First-principles data

At the r2SCAN+rVV10 level, an O atom (in ClMoO2; bonded to Mo) of reacted MoO2Cl2 (split into ClMoO2 (on O and Y) and Cl (on Y)) on bixbyite Y2O3(111) fluorinated to 3.1 bridge-bonded F atoms nm⁻² (adsorbed at a surface density of 0.52 × 10¹⁴ per cm²) (remark: other products may be lower) shows an internuclear distance of the oxygen-molybdenum bond of 1.68 Å and a height above the topmost non-hydrogen atom of the adsorbate-free surface of 2.1 Å.
At the r2SCAN+rVV10 level, an O atom (bonded to Mo; one of 2 alike) of intact adsorbed MoO2Cl2 on AlN(10-10) with one OH adsorbed at each top-layer Al site and one H at each top-layer N site (adsorbed at a surface density of 1.08 × 10¹⁴ per cm²) (remark: the surface is metastable, as it has a lower form) shows an internuclear distance of the oxygen-molybdenum bond of 1.68 Å and a height above the topmost non-hydrogen atom of the adsorbate-free surface of 2.8 Å.
At the r2SCAN+rVV10 level, an O atom (bonded to Mo) of intact adsorbed MoO2Cl2 on hydroxylated anatase TiO2(001) surface (4.7 terminal OH/nm²) (adsorbed at a surface density of 0.78 × 10¹⁴ per cm²) (remark: the real surface's full reconstruction is left out) shows an internuclear distance of the oxygen-molybdenum bond of 1.68 Å and a height above the topmost non-hydrogen atom of the adsorbate-free surface of 1.5 Å.
At the r2SCAN+rVV10 level, an O atom (bonded to Mo, and to Hf of the surface) of intact adsorbed MoO2Cl2 on hydroxyl-terminated monoclinic HfO2 (-111) (terminal OH: 2.3 nm⁻², bridging OH: 2.3 nm⁻², H2O: 2.3 nm⁻²) (adsorbed at a surface density of 0.76 × 10¹⁴ per cm²) (remark: a bond of the surface opens) shows an internuclear distance of the oxygen-molybdenum bond of 1.77 Å, an oxygen–hafnium bond distance to the surface of 2.20 Å and a height above the topmost non-hydrogen atom of the adsorbate-free surface of 0.2 Å.